First-principles data

Q: What does HSE06 without dispersion (on r2SCAN+D4's structures) give for GaAlTeSe in No. 186 (scheme: MBD-FI, parts: layers)?
A: The exfoliation energy per unit area from dispersion-uncorrected HSE06 is -1.0 meV/Å^2.

Task: estimate the r2SCAN, with a whole hole result for PbB2O3F2 in P31m (element: B, hole: whole).
Answer: B K-edge energy at the first inflection point (full core hole) 195.4 eV, full-core-hole first-peak position in B 1s XAS 197.5 eV, absorption cross-section at the first B K-edge peak with a full core hole 9.839 Mb and position of the boron K-edge absorption maximum in the full core-hole (FCH) approximation 198.6 eV

Task: estimate the r2SCAN meta-GGA result for NbGe in No. 63.
Answer: compression modulus 163 GPa

Q: What does r2SCAN meta-GGA give for Ba7Cl2F12 in P-6?
A: The elastic shear modulus is 25 GPa and the tensile modulus is 65 GPa.